Calculated properties

Calculations on the gas-phase dissociative ionization e⁻ + nPrNH2 → CH3CH2CH2NH⁺ (rearranged) + H + 2 e⁻ (parent molecule: propylamine) with PBE0-D3(BJ)//ωB97X-D3(BJ) yield an E_th (thermochemical, 0 K) of 9.29 eV.
Calculations on the dissociation of adsorbed CH₃CHCH₂ into adsorbed CH₃CHCH and H on Mo/Si-terminated tetragonal MoSi₂(110) with rev-vdW-DF2 yield a d(C–H) at the transition state for the bond being cleaved of 1.76 Å, an imaginary frequency of the transition state (magnitude, rigid slab) of 786 cm-1, a net charge on the adsorbate at the saddle point (Bader partitioning) of -1.62 e and a zero-point energy contribution to the forward activation barrier of -0.14 eV.
Calculations on the gas-phase dissociative electron attachment e⁻ + TaHCl3 → TaHCl2⁻ + Cl with B2GP-PLYP-D3(BJ)//ωB97X-D3(BJ) (remark: not checked against measurements; a ground state's spin is unsure) yield an E_th (thermochemical, 0 K) of 3.63 eV.
Calculations on gaseous Si(NEtMe)(OMe)2⁺ (singlet, cation of: (ethylmethylamido)dimethoxosilicon) with ωB97X-D3(BJ) yield a Si partial atomic charge (Hirshfeld) of 0.75 e, a net Hirshfeld charge on the ethylmethylamide ligand of 0.19 e and a Hirshfeld q(OMe) per ligand of 0.03 e.